Simulation summary

Within DFT-PBEsol, cubic perovskite NbBaO₃ in Pm3̄m is found to have a bulk modulus of 187 GPa.
Within the study of doping limits (r²SCAN+rVV10, against HSE06's band edges), NdGaTe2 in P21/m is found to have a CBM energy minus n-type Fermi-level pinning energy of 0.41 eV and a p-type Fermi level limit above Ev of -0.04 eV.
HfNb2B4 in Immm was studied in DFT-r2SCAN, where its net magnetic moment μ equals 0.00 μ_B/atom.
Within DFT-r2SCAN, the chalcopyrite BeGeAs₂ (112) surface (remark: may be polar) is found to have a surface energy γ of 1.06 J/m².
Within DFT-HSE06, MgHg₃Se₄ (magnesium mercury selenide) in P4̄3m is found to have a net magnetic moment μ of 0.00 μ_B/atom.
Within DFT-r2SCAN, Mn6FeSnN2 in Fm-3m is found to have a maximum local magnetic moment of 2.99 μ_B, a volume magnetization μ0M of 2.07 T, an abs((N_↑ − N_↓)/(N_↑ + N_↓)) at EF of 37 % and an energy change from FM to the most stable non-FM ordering of 16 meV per magnetic atom.
Within DFT-r2SCAN, the Pr-Pd-Au compound PrPdAu in C2/m is found to have a theoretical density of 11.03 g/cm³, an energy above the convex hull of competing phases of 19 meV/atom and an electronic DOS g(EF) of 0.53 per eV per atom.
Within DFT-r2SCAN, NiOsSb4 in P21/c is found to have a ΔHf of -0.08 eV per atom.
Ga₂In₂CuSb₂PTe₂ in I4̄m2 was studied in r²SCAN+rVV10, where its volume per atom equals 28.3 Å3/atom.
Within DFT-HSE06, AgTaWO₆ (silver tantalum tungsten oxide) in Ima2 is found to have a calculated E_gap of 3.84 eV.
Within r²SCAN+rVV10, the (110) facet of Gd₃InO (gadolinium indium oxide) in Pm3̄m is found to have a work function φ of 2.84 eV.
Sb₃AsTe₆ in Cm was studied in r²SCAN+rVV10, where its theoretical density equals 6.31 g/cm³, its energy above the convex hull of competing phases equals 7 meV/atom and its cohesive energy equals 2.74 eV per atom.
Zr₂Co₂₁B₆ (zirconium cobalt boride) in Fm3̄m was studied in DFT-r2SCAN, where its calculated E_gap equals 0.00 eV.
AlNaP₂S₆ in Fdd2 was studied in DFT-r2SCAN, where its ΔHf equals -0.78 eV per atom.
Mg₂Pt₅Si₃ (magnesium platinum silicide) in P4/mbm was studied in r²SCAN+rVV10, where its calculated E_gap equals 0.00 eV.
LaPd2Ge2 in I4/mmm was studied in DFT-r2SCAN, where its volume per atom equals 19.5 Å3/atom.
Ca7TiRu16O48 in P31m was studied in DFT-r2SCAN, where its shear modulus μ equals 46 GPa and its Young's modulus of elasticity equals 121 GPa.
Within r²SCAN (on a learned potential's structures, which DFT didn't relax again where its forces were small, with any size correction from that potential's own relaxations), forsterite (Mg₂SiO₄) in Pnma is found to have a migration energy Em of Cu_i along the easiest route of 0.98 eV.
Tin-site mercury in Al₂SnO₅ (aluminum tin oxide) in Cmcm was studied in the study of a defect (r²SCAN, against HSE06's band edges, with one trapped carrier's self-interaction removed), where its defect formation energy for a midgap Fermi level, minimized over the allowed atomic chemical potentials equals 2.81 eV.
Cu₆CoO₈ (copper cobalt oxide) in Fm3̄m was studied in DFT-r2SCAN, where its theoretical density equals 5.20 g/cm³, its energy above the convex hull of competing phases equals 76 meV/atom, its cohesive energy equals 4.16 eV per atom and its electronic DOS g(EF) equals 0.23 per eV per atom.
Within DFT-HSE06, WCaSrBaO₆ in I4̄ is found to have a net magnetic moment μ of 0.00 μ_B/atom.
Within DFT-r2SCAN, the (101) facet of BaYFe₂O₅ (barium yttrium iron oxide) in Pmma is found to have a surface energy γ of 0.90 J/m².
Ba₂Mg₂P₃ (barium magnesium phosphide) in C2/m was studied in r²SCAN+rVV10, where its volume per atom equals 26.4 Å3/atom.
the Cu3Au-type InPt₃ (110) surface was studied in DFT-r2SCAN, where its work function φ equals 4.72 eV.
The (112̄0) facet of Ta-W-Mo compound Ta₄W₂Mo₃ in P3̄m1 was studied in DFT-r2SCAN (remark: on (11−20), with the saddle 0.44 eV below the gas), where its r2SCAN activation energy for H₂O dissociation from the gas phase equals 0.00 eV.
Within r²SCAN+rVV10, alpha-W₂HfO₈ is found to have a volume per atom of 17.4 Å3/atom.
Within DFT-r2SCAN, Ti₃MgLa₂Ba₂O₁₂ in R3̄m is found to have a high-frequency dielectric constant ε∞ (r2SCAN) of 5.32.
The (111) surface of Nb36PtSi23 in Pmm2 was studied in DFT-r2SCAN, where its surface energy γ equals 2.44 J/m².
Within DFT-r2SCAN, FeSc₃O₆ (iron scandium oxide) in R3̄ is found to have a theoretical density of 4.14 g/cm³, an energy above the convex hull of competing phases of 27 meV/atom and a cohesive energy of 6.66 eV per atom.
Within DFT-r2SCAN, K₂PuO₄ (potassium plutonium oxide) in I4/mmm is found to have a theoretical density of 5.30 g/cm³, an energy above the convex hull of competing phases of -35 meV/atom and a cohesive energy of 4.80 eV per atom.
Within DFT-r2SCAN, NiPt₇N₁₆ (nickel platinum nitride) in R3̄ is found to have a volume per atom of 9.2 Å3/atom.
Within DFT-r2SCAN, the Sr-Mg-Cu compound SrMg₂Cu₂ in C2/m is found to have a volume per atom of 23.0 Å3/atom.